Calculated properties

Formula  Space group  System  Theory  Remark  Result
bare (110)-oriented molybdenum surface  -  surface Mo atom (bonded to 10 Mo, and to 2 C and Ru of the adsorbate; 0.1 Å above the adsorbate-free surface's top heavy atom) beside intact adsorbed (benzene)(1,3-cyclohexadiene)ruthenium, surface coverage 0.89 nm⁻²  PBEsol ΔSCF on r²SCAN+rVV10 geometries  its lab check passed, but had no case like this; partly dissociated, with a bond stretched by over 18%  binding energy Eb of the molybdenum 3d5/2 level with respect to the Fermi energy after calibration to one experimental line 227.93 eV; Mo 3d5/2 BE shift from the substrate signal 0.04 eV
low-density amorphous structure of InGaZnO₄ at 4.75 grams per cubic centimetre  -  O atom (bonded to 2 Ga and 1 Zn; 2.08 Å from the defect) at an O vacancy holding two H (charge +2; as one H on metal and a hydroxyl; the missing O was bonded to 2 In, 1 Ga and 1 Zn; nearest metals Ga at 1.9 Å, In at 2.2 Å, In at 2.6 Å, Zn at 2.6 Å and Zn at 3.5 Å)  HSE06 on r²SCAN geometries  such values missed their lab check; a learned potential made the glass  nuclear quadrupole coupling constant C_Q of ¹⁷O -4.38 MHz
initially unpassivated aluminum (100) surface with oxygen adsorbed to an areal density of 9.4 atoms/nm²  -  reaction O(g) → O(surface), 1.27 nm² slab cell  rev-vdW-DF2//r²SCAN+rVV10  r2SCAN+rVV10 missed its lab check; a rebuilt layer, which a real surface needn't reach  average ΔE of reaction over the coverage range from zero to the present coverage -7.89 eV
orthorhombic ZrTi₂O  Cmmm, no. 65  r2SCAN-relaxed structure, c < a < b  LAK  -  ρλ along the a axis at constant λ 11.3 ×10⁻¹⁶ Ω m²; ρλ along the b axis at constant λ 14.8 ×10⁻¹⁶ Ω m²; product of bulk resistivity and electron mean free path for current along c, with constant mean free path 22.8 ×10⁻¹⁶ Ω m²; resistivity-mean free path product ρλ in the constant-λ approximation (from the orientationally averaged conductivity) 15.0 ×10⁻¹⁶ Ω m²
reaction Mo((CH3)3CN)2(N(CH3)2)2(NH)* → Mo((CH3)3CN)2(N(CH3)2)2* + NH* on Mo/N-terminated β-Mo2N(001)  -  -  optB88-vdW//rev-vdW-DF2  this method puts whole depositions too far uphill  reaction energy at infinite separation of the adsorbed species -1.36 eV
D022 VNi₃  -  -  r²SCAN + spin-orbit coupling  not checked against measurements  areal ballistic conductance for transport normal to the (001) plane 0.634 ×10¹⁵ S/m²; areal ballistic conductance for transport normal to the (100) plane 0.588 ×10¹⁵ S/m²; areal ballistic conductance for transport normal to the (110) plane 0.626 ×10¹⁵ S/m²; areal ballistic conductance for transport normal to the (101) plane 0.598 ×10¹⁵ S/m²; areal ballistic conductance for transport normal to the (111) plane 0.631 ×10¹⁵ S/m²; average Sharvin conductance per unit area over all plane orientations 0.622 ×10¹⁵ S/m²
alpha-quartz silica  -  potassium hopping between interstitial positions, path: the lowest for long-range travel along one line, charge +1  DFT-HSE06  depends on the cell's size; not checked against measurements  migration volume (positive if pressure raises the barrier) 2.1 Å³; strain derivative of the migration barrier for biaxial strain in the (001) plane (tensile positive) -16 meV/%; smallest signed change in migration barrier per unit tensile strain over all orientations, uniaxial stress along [100] -40 meV/%; (∂Em/∂ε)_max over orientations, uniaxial stress along [100], tension positive 18 meV/%
the aqueous equilibrium [Zn(H2O)6]²⁺ + C2H4N4 ⇌ [Zn(C2H4N4)(H2O)5]²⁺ + H2O  -  ligand, in any protonation state: 3-amino-1,2,4-triazole  PBE0-D3(BJ)/SMD//B3LYP-D4 with 12 explicit outer waters  the same calculation in ωB97M-V/SMD missed its lab check; the method's mean absolute error on like measurements is 2.2 log units  common logarithm of the equilibrium binding constant at 25 °C 3.5